CuMg5O6 (C2), temperature: 300 by Boltzmann equation in the hybrid HSE06 (remark: without scattering by spins) => average lattice thermal conductivity at 300 K (HSE06) 16.9 W/(m K)
NiMn2F6 (R3) by r2SCAN+U => mass per unit volume 3.87 g/cm^3, decomposition energy ΔE_d (compound minus competing phases) 60 meV/atom